Calculated properties

cubic BZO, Ce atom occupying a Zr lattice site, 1 in 7; GAM; energy of substitution 1.07 eV
AuCu$_{5}$ [P$\bar{6}$2m], neutral Cu vacancy defect (next to 2 Au and 10 Cu), 36-atom cell; HSEsol; D(E) averaged from about 0.4 eV below to about 0.4 eV above E$_{F}$ 0.232 states/eV per atom
(1 1 0) Pt$_{2}$NiCu$_{3}$ surface [C2/m], 10.1 Å film; vdW-DF-C09; calculated VBM–CBM gap 0.00 eV
(10$\bar{1}$1) Pd$_{2}$AuBi$_{4}$ surface [R$\bar{3}$m], 7.8 Å film; DFT (r2SCAN); D(E) averaged from about 0.2 eV below to about 0.2 eV above E$_{F}$ 0.313 states/eV per atom
(1 0 0) La$_{2}$Fe$_{2}$O$_{3}$S$_{2}$ surface [I4/mmm], 5.9 Å film; DFT (PBEsol); average nearest-neighbor distance ⟨d$_{NN}$⟩ 2.182 angstrom; slab thickness d between the centres of the outermost atoms 4.192 angstrom; shortest interatomic distance 1.883 angstrom
La5GaAl2 [I4/mcm], neutral Al vacancy, 32-atom cell; DFT (PBEsol); D(E) averaged from about 0.4 eV below to about 0.4 eV above E$_{F}$ 1.130 states/eV per atom
ZrNi4Cu [F-43m], neutral Zr-on-Cu antisite, 24-atom cell, from the pure elements; hybrid DFT (HSE06) (remark: doubtful: it includes the strain energy of another functional's geometry); defect formation energy -0.23 eV
AlB$_{2}$N$_{3}$ [Pm], neutral N vacancy defect (site 2 of 6), 48-atom cell, from the pure elements; DFT (r2SCAN); defect formation energy 5.51 eV